(BF3)(SOF2)(CF4)2 in P1, (112) surface
functional: r2SCAN+D4
surface energy per unit area: 0.06 J m⁻²

tetragonal CoZnIn2 in P42/mnm, #136, temperature: 300
functional: Boltzmann equation in PET-MAD, on a structure that the potential relaxed and DFT didn't
remark: without scattering by electrons
phononic thermal conductivity κph parallel to the crystallographic b axis at room temperature from the BTE with a machine learning potential (MLP): 2.28 W/m-K
c-axis phonon thermal conductivity κph at room temperature (Boltzmann transport equation, MLFF): 2.31 W/m-K

orthorhombic SrV10O15 in Cmce, #64
functional: r2SCAN+U
theoretical smallest direct gap: 0.86 eV
theoretical band gap with SOC: 0.84 eV

tetragonal RhIrO4 in P-421m, #113
functional: r2SCAN
bulk modulus B: 279 GPa

cubic Pd6AuSb in Fm-3m, #225
functional: r2SCAN
G-modulus: 37 GPa
Young's modulus: 104 GPa

hexagonal Ni6Si2B in P-62m, #189
functional: r2SCAN
formation enthalpy: -0.47 eV atom⁻¹

Na3NbO4 in I-43m
functional: r2SCAN
crystallographic density Dx: 3.89 g cm⁻³
energy above the lowest-energy combination of other phases: -102 meV atom⁻¹
cohesive energy Ec: 5.06 eV atom⁻¹
measured: Na3NbO4 (form A, monoclinic, C2/m): density 3.84 g/cm³ (X-ray density, Z = 8, X-ray powder diffraction)

La6AgIn3Te14 in P3
functional: r2SCAN
crystallographic density Dx: 6.31 g cm⁻³
energy above the lowest-energy combination of other phases: 29 meV atom⁻¹
cohesive energy Ec: 4.03 eV atom⁻¹

orthorhombic HfGeSi in Cmcm, #63
functional: r2SCAN+rVV10
ωp,a: 4.50 eV
b-axis plasma frequency: 2.52 eV
intraband plasma frequency for c-axis polarisation: 4.77 eV
ωp (maximum over directions): 4.77 eV

tetragonal LaBiTe in P4/nmm, #129
functional: r2SCAN+rVV10
bulk modulus B: 57 GPa

NiAu3O6 in P3121, double counting: following, kelvin: 600
functional: r2SCAN+DMFT at 600 K, paramagnetic
largest PM-state long-lived site magnetic moment along one axis calculated with DMFT: 0.98 μ_B

tetragonal Ni2Ir2Pt in I4/mmm, #139
functional: r2SCAN, from the optical spectrum
free-carrier plasma frequency ωp: 5.50 eV